Computed values

[PBEsol on HSE06 geometries] bixbyite In2O3 [Ia-3], Mo on In's site next to interstitial O, charge 0, spin 1/2, on the In site with 6 O at a mean 2.19 Å, about C1 symmetry, nucleus: In with 6 O at 2.13 to 2.24 Å, 3.42 Å from the atom with the most spin: quadrupole coupling eQVzz/h of ¹¹⁵In = 129 MHz, net spin on the atom (in its Voronoi cell) = 0.009 electrons